{"compound": "the gas-phase reaction SnCl3(OtBu) → SnCl3(OH) + Me2C=CH2", "method": "r²SCAN-D4//PBE0-D3(BJ)", "remark": "not checked against measurements", "reaction enthalpy at 298 K [kJ/mol]": 69.1}
{"compound": "single gas-phase pair of neutral Ca and Os atoms", "system": "lowest electronic state found, positive if the Os end is positive", "method": "scalar-relativistic r²SCAN", "net electric dipole at a pair distance of 0.3 Å [D]": 4.54, "net electric dipole at a pair distance of 0.35 Å [D]": 3.58, "net electric dipole at a pair distance of 0.4 Å [D]": 2.77, "net electric dipole at a pair distance of 0.45 Å [D]": 1.28, "net electric dipole at a pair distance of 0.5 Å [D]": -0.37, "net electric dipole at a pair distance of 0.6 Å [D]": -1.08}
{"compound": "alpha-quartz SiO2", "system": "germanium–boron complex (Ge_Si–B_Si), charge 0, spin 1/2, about C1 symmetry, nucleus: Si with 4 O at 1.61 to 1.62 Å, 3.65 Å from the atom with the most spin", "method": "PBEsol on HSE06 geometries", "integrated spin magnetization in the atom's Voronoi volume [electrons]": 0.000}
{"compound": "the reaction Rh(Cp)* → Rh(cyclo[CCHCHCHCH])* + H* on Al/Rh-terminated RhAl(110)", "method": "rev-vdW-DF2", "remark": "this method missed its lab check", "activation barrier relative to the adsorbed reactant [eV]": 1.34}
{"compound": "amorphous Al2O3 with 7.2×10¹⁴ OH/cm²", "system": "reaction O-H* + MoCl5 → O-MoCl4* + HCl at a full inhibitor layer of acetic acid (bound by AcOH + OH* → C2H3O2* + H2O; 5.4 per nm²), less one molecule per cell,, 1.11 nm² cell", "method": "optB88-vdW//r²SCAN+rVV10", "remark": "not checked against measurements; a surface atom is drawn up, over an unknown barrier; one patch of a glass that a learned potential made; the reference layer relaxed to a lower form; the slab has a lower form", "reaction energy to the adsorbed products, relative to the separated reactants [eV]": -0.58, "reaction energy to the fully separated products, referenced to the separated reactants [eV]": 0.05}
{"compound": "ZrO2 + 9.38 at.% Co (cation basis), orthorhombic Pbca, antipolar, with 4.69% of O sites empty to balance the dopant charge", "system": "stress-free, one quasi-random Zr29Co3O61 cell", "method": "r²SCAN+rVV10", "mean qB(Co) [e]": 1.37, "mean qB(Zr) [e]": 2.68, "mean qB(O) [e]": -1.34}
{"compound": "gaseous ZnCpEt⁺", "system": "doublet, rearranged, cation of: (cyclopentadienyl)(ethyl)zinc", "method": "ωB97X-D3(BJ)", "minimum internuclear distance r_min(Zn–C) [Å]": 1.937}
{"compound": "polar orthorhombic HfO2 (space group Pca2_1) with 6.25% of the cations replaced by Al and 6.25% by V", "system": "stress-free, one quasi-random Hf28Al2V2O64 cell", "method": "DFT (LDA)", "remark": "not checked against measurements", "tr(ε∞)/3": 5.44}
{"compound": "β-Si3N4", "space_group": "P63/m", "system": "B on Si's site next to C on N's site, charge +1, spin 1/2, on the N site with 3 Si at a mean 1.73 Å, about C1 symmetry, nucleus: Si with 3 N at 1.72 to 1.73 Å and 1 C at 1.88 Å, 1.88 Å from the atom with the most spin", "method": "PBEsol on HSE06 geometries", "remark": "the isotropic part lacks core polarization", "²⁹Si Fermi contact term [MHz]": 29.4, "anisotropic part b of the silicon-29 hyperfine interaction (where A∥ = a + 2b) [MHz]": -2.16}
{"compound": "zinc-blende Si0.5Ge0.5", "system": "ruthenium-on-silicon substitution, an ordered alloy, in its lowest form at each charge", "method": "DFT-HSE06", "remark": "the same atoms are lower as another defect; not checked against measurements", "defect relaxation volume for q = 0 [Å^3]": -1.1, "biaxial strain coefficient of the formation energy, (001) plane, tensile strain positive, charge state q = 0 [meV/%]": 7, "dE_f/dε (uniaxial stress ∥ [110], tensile ε > 0, q = 0) [meV/%]": 4}
{"compound": "gaseous PF4", "system": "name: phosphorus tetrafluoride", "method": "ωB97M-V//ωB97X-D3(BJ)", "F 2p component of the MO hosting the attached electron after geometry relaxation of the anion [%]": 41, "P 3s component of the MO hosting the attached electron after geometry relaxation of the anion [%]": 31, "P 3p component of the MO hosting the attached electron after geometry relaxation of the anion [%]": 24, "weight of the relaxed anion's excess-electron orbital outside the span of the occupied free-atom shells [%]": 5, "r.m.s. radius of the attached electron's orbital in the geometry-optimised anion [Å]": 1.6}
{"compound": "gas-phase ligand-exchange reaction In(CH3)3 + AlH(CH3)2 → InH(CH3)2 + Al(CH3)3", "method": "ωB97X-D3(BJ)", "distance between the In and C atoms of the reacting bond in the first reactant [Å]": 2.15, "Mayer bond order of the reacting In-C bond in the first reactant": 1.03, "Hirshfeld partial charge on the In atom of the first reactant [e]": 0.60, "Al–H interatomic distance for the bond undergoing reaction in the second reactant [Å]": 1.59, "Mayer bond order of the reacting Al-H bond in the second reactant": 0.94, "charge on the aluminum centre in the second reactant by Hirshfeld partitioning [e]": 0.55}
{"compound": "Al-terminated Al3Ti(110) with an adlayer of N(CH3)2", "system": "1.4 nm² cell", "method": "RPBE//rev-vdW-DF2", "remark": "not checked against measurements", "integral formation energy per adsorbate at 5.7 nm⁻² coverage, vs. CH4(g), NH3(g) and H2(g) [eV]": 2.73, "integral formation energy per adsorbate at 6.4 nm⁻² coverage, vs. CH4(g), NH3(g) and H2(g) [eV]": 3.09}
{"compound": "SiO2 on Si(001)", "system": "Si atom (bonded to 3 O at 1.62 to 1.63 Å and 1 Si at 2.48 Å; 1.2 Å from the defect's centre; 4.9 Å into the amorphous SiO2 from the interface) at an O vacancy (charge 0; 3.9 Å into the amorphous SiO2 from the interface) in a stack", "method": "HSE06 ΔSCF", "remark": "atoms' shifts narrowly missed their lab check; one small model of the interface; the frozen core made Si's shifts 12% too large in test molecules; includes this model's interface dipole", "Si 2p XPS chemical shift from the mean binding energy inside the defect-free silicon [eV]": 3.42}
{"compound": "Mo(111) with adsorbed Mo(CH2CCH2)", "method": "optB88-vdW//rev-vdW-DF2", "remark": "the same calculation in rev-vdW-DF2 missed its lab check", "E_form (ref. Mo(s), CH4(g), H2(g)) [eV]": 2.11}
{"compound": "surface reaction CH3CH2CH2CH3_ads → CH3CH2CH2CH2_ads + H_ads on tetragonal MoSi2(110) terminated by both Mo and Si atoms", "method": "harmonic transition-state theory on optB88-vdW//rev-vdW-DF2", "remark": "the same calculation in rev-vdW-DF2 missed its lab check on barriers", "log10 of the rate constant of the forward reaction in s⁻¹ at 200 °C": 2.1, "log10 of the rate constant of the forward reaction in s⁻¹ at 300 °C": 3.9, "log10 of the rate constant of the forward reaction in s⁻¹ at 400 °C": 5.2, "base-10 logarithm of the per-site reverse rate constant in s⁻¹ at 300 °C and unit coverages": 5.7, "reactive sticking coefficient at 300 °C (log10)": -7.0}
{"compound": "polar orthorhombic (Pca21) Hf0.5Zr0.5O2", "system": "(111) film at +3% biaxial strain, one quasi-random Hf16Zr16O64 cell, single domain, axis 1 the long one and 3 along the polarization as counted from fluorite", "method": "r²SCAN+rVV10", "clamped-ion contribution to the piezoelectric constant e33 [C m⁻²]": 0.61, "internal-strain contribution to the piezoelectric constant e33 [C m⁻²]": -2.46, "elastic constant C33 without internal-strain relaxation [GPa]": 418}
{"compound": "Cu at the coincidence interface of Rh(111) with β-Si3N4(0001)", "system": "one solute atom per 1.56 nm², matched at 25:3 surface cells, rotated by 30°, Si3N4 strained by 2% and 2%", "method": "RPBE", "remark": "the same calculation in r2SCAN missed its lab check; an idealized interface, with no sites tried inside the Si3N4; includes a transfer of charge that parted faces wouldn't have", "Rice-Wang ΔW_sep per solute, solute retained on the cleaved Si3N4 surface (< 0 embrittling) [eV]": 0.99}
{"compound": "Ta3AlC2 MAX phase", "system": "r2SCAN structure", "method": "r²SCAN + Boltzmann transport with a constant mean free path", "remark": "this method missed its lab check; the bands' parts of the mean Hall coefficient nearly cancel, so unequal scattering could change even its sign", "single-band carrier concentration at 295 K from the absolute value of the mean RH [×10²² cm⁻³]": 0.414, "Hall-effect mobility at 295 K per nm of carrier mean free path [cm2/V·s]": 1.92}
{"compound": "free-standing 2H-MoTe2 monolayer with Hf at the Te site", "method": "r²SCAN+rVV10", "favored charge state with the Fermi energy at the gap centre [e]": 0.00}
{"compound": "host O atom near the interface of a-Al2O3 on a-InGaZnO4", "system": "5.1 Å into the amorphous Al2O3 from interface 2, total charge +1, reaction: O-H → H on another O, sought towards the channel's middle", "method": "HSE06 + transition-state theory with a kT/h prefactor", "remark": "one path at one site in one model; not checked against measurements", "log10 k_−1 (k_−1 in s⁻¹, reverse step, ZPE-corrected) at 125 °C": -0.2, "log10 k_−1 (k_−1 in s⁻¹, reverse step, ZPE-corrected) at 400 °C": 5.4}
{"compound": "non-crystalline In–Ga–Zn oxide with [In]:[Ga]:[Zn] = 2:1:3", "system": "O atom (bonded to 3 In and 1 Zn; 3.34 Å from the defect) at interstitial H (charge -1; as a hydroxyl; nearest metals In at 2.5 Å, Zn at 2.7 Å, In at 2.8 Å, In at 2.8 Å and In at 3.1 Å)", "method": "HSE06 on r²SCAN geometries", "remark": "such values missed their lab check; a learned potential made the glass; it may ionize in a larger cell; metals trap two of the electrons, and in HSE06 such forms are almost never as stable as charge +1; includes a lasting rearrangement of the glass", "¹⁷O quadrupole coupling constant (C_Q) [MHz]": -4.25}
{"compound": "Cu substituting for Ru at the Σ3 (112)[1-10] symmetric tilt grain boundary in CsCl-type RuAl", "system": "2.29 solute atoms per nm²", "method": "r²SCAN + Landauer transport", "remark": "this method missed its lab check on pure metals' clean boundaries; may not be converged", "change in specific resistance relative to the clean grain boundary [fΩ m²]": 0.301, "RA [fΩ m²]": 0.957, "mean probability of electron backscattering at the interface [%]": 56.7, "G/A (Landauer) [×10¹⁵ S/m²]": 0.5923}
{"compound": "RuTi", "space_group": "Pm-3m", "system": "slip by [001] on (110)", "method": "DFT-r2SCAN", "remark": "not checked against measurements", "γ_usf with in-plane atomic positions held fixed and relaxation along the plane normal [mJ/m²]": 2234, "position of the unstable stacking fault as a fraction of the slip vector (normal relaxation only)": 0.5, "peak restoring shear stress from the GSFE curve, normal-only relaxation [GPa]": 23.96}
{"compound": "formation of Si(OH)3(OP(O)(OH)2) and As(OH)3 from Si(OH)3(OAs(OH)2) and H3PO4 in water", "system": "undissociated molecules at 1 mol/L in pure water, no explicit solvent", "method": "r²SCAN-D4/SMD//B3LYP-D4", "remark": "checked against only a few measurements", "ΔrG(25 °C) [kJ/mol]": -1.2}
{"compound": "gas-phase reaction Hf(CH3)2Cp2 + Si(OH)(NH2)3 → Hf(OSi(NH2)3)(CH3)Cp2 + CH4", "system": "second reactant: a molecular model of a silanol on nitride; surface modeled: silicon nitride", "method": "ωB97M-V//ωB97X-D3(BJ)", "remark": "not checked against measurements", "enthalpy of reaction at 298 K [kJ/mol]": -192.1, "reaction Gibbs energy ΔrG at 100 °C and 1 bar [kJ/mol]": -170.9, "reaction Gibbs energy ΔrG at 200 °C and 1 bar [kJ/mol]": -163.9, "reaction Gibbs energy ΔrG at 300 °C and 1 bar [kJ/mol]": -156.4, "reaction Gibbs energy ΔrG at 400 °C and 1 bar [kJ/mol]": -148.7}
{"compound": "gaseous SnF4(NMe3)", "system": "name: tetrafluoro(trimethylamine)tin", "method": "ωB97M-V//ωB97X-D3(BJ)", "Sn 5s component of the MO hosting the attached electron after geometry relaxation of the anion [%]": 41, "F 2p component of the MO hosting the attached electron after geometry relaxation of the anion [%]": 26, "Sn 5p component of the MO hosting the attached electron after geometry relaxation of the anion [%]": 17, "N 2p component of the MO hosting the attached electron after geometry relaxation of the anion [%]": 5, "weight of the relaxed anion's excess-electron orbital outside the span of the occupied free-atom shells [%]": 5, "r.m.s. radius of the attached electron's orbital in the geometry-optimised anion [Å]": 1.9}
{"compound": "Ag single atom on pristine InSe monolayer, free-standing", "method": "HSE06+rVV10 on r²SCAN+rVV10 geometries", "remark": "the same calculation in r2SCAN+rVV10 missed its lab check; may not be converged", "depth of the deepest binding site below the free-atom energy (positive if bound) [eV]": 0.76, "relative energy of the permeation transition state (reference: isolated atom) [eV]": 0.12}
{"compound": "gas-phase reaction Al(CH2CHCH2)(C2H5)2 → Al(CH2CHCH2)(C2H5) + C2H5", "method": "ωB97M-V//PBE0-D3(BJ)", "remark": "not checked against measurements", "reaction enthalpy at 298 K [kJ/mol]": 317.8}
{"compound": "an O vacancy with added F near the interface of amorphous Al2O3 on β-Ga2O3(-201)", "system": "1.1 Å into the amorphous Al2O3 from interface 1", "method": "DFT-r2SCAN", "remark": "one site in one model; a lower structure may be missing; not checked against measurements", "binding energy (positive if bound) relative to a free F atom (Fermi level at the VBM of β-Ga2O3) [eV]": 4.58, "binding energy (positive if bound) relative to a free F atom (Fermi level at mid-gap of β-Ga2O3) [eV]": 6.09}
{"compound": "pristine C54-TiSi2(001)", "system": "inhibitor layer of bis(dimethylamino)dimethylsilane (bound by SiMe2(NMe2)2 → SiC4H12N* + C2H6N*), 1.57 nm² cell", "method": "RPBE//r²SCAN+rVV10", "remark": "r2SCAN+rVV10 missed its lab check on layers' densities and losses; the slab has a lower form", "reaction energy per additional molecule on increasing the coverage from 0 to 0.6 nm⁻² [eV]": -0.32, "reaction energy per additional molecule on increasing the coverage from 0.6 to 1.3 nm⁻² [eV]": 0.12, "reaction energy per additional molecule on increasing the coverage from 1.3 to 1.9 nm⁻² [eV]": 4.36}
{"compound": "gas-phase dissociation Sn(O)Me → SnMe + O", "method": "CCSD(T)//ωB97X-D3(BJ)", "remark": "not checked against measurements", "D_0 [eV]": 3.66}